We ran r2SCAN+U on Li₂Ni₃SbO₈ (R-3, no. 148) and found that its formation energy per atom is -1.48 eV/atom.
When Sr₂ZnAs₂ (strontium zinc arsenide) (P-6m2, no. 187) is calculated with r2SCAN+rVV10, the mean Bader charge on strontium atoms is 1.38 e, the mean Bader charge on zinc atoms is 0.30 e and the mean Bader charge on arsenic atoms is -1.53 e.
When Tl₂HfCl₆ (thallium hafnium chloride) (Fm-3m, no. 225) is calculated with r2SCAN+rVV10, the average electron effective mass is 2.10 mₑ.
When Fr4FeSbCl12 (P4/mmm) is calculated with r2SCAN+U+rVV10, the average electron effective mass is 1.90 mₑ.